Ag-doped Σ3 (112)[1-10] symmetric tilt grain boundary in bcc Mo, area per solute atom of 0.73 nm² by RPBE (remark: the same calculation in r2SCAN missed its lab check) => minimum segregation energy over all sites, relative to a substitutional site in bulk Mo (negative if bound) -0.36 eV